Computed values

Task: estimate the HSE result for A15 Ti3Ir (+2.25% uniaxial strain parallel to [110]) (remark: doubtful: the cells may differ in a second way, such as a distortion that only some of them made, so their differences needn't come from the stated change).
Answer: density of states N(E) averaged over approximately EF ± 0.2 eV 0.665 states/eV per atom

Task: estimate the r²SCAN result for BaTiRuO6 [P-31m].
Answer: density ρ 4.775 g/cm³, mean nearest-neighbour distance 2.002 Å, lattice parameter a 5.264 Å and c-axis lattice parameter 11.08 Å

Q: What does TM give for Co3Cu3Sn2 [Pmmm]?
A: The net magnetization is 0.37 μ_B/atom.

Task: estimate the PET-OMAD-S (machine-learned potential) result for La2AgSi [Fm-3m].
Answer: polycrystalline P-wave velocity 3.386 km/s, polycrystalline shear wave velocity 1.277 km/s and elastic Debye temperature θD 147.1 K

Task: estimate the GGA-PBEsol result for Mn13Fe3 [Amm2] (-1.2% biaxial strain parallel to (100)) (remark: doubtful).
Answer: cell volume per atom 10.4 Å³/atom

Q: What does LDA give for C4F6 [R-3m] (at 3 gigapascals)?
A: The cell volume per atom is 10.6 Å³/atom.

Q: What does vdW-DF2 give for Ni2BiCuIn8 [P422]?
A: The calculated E_gap is 0.00 eV.

Q: What does r²SCAN give for Ge2Si3C7 [Amm2]?
A: The calculated E_gap is 0.00 eV.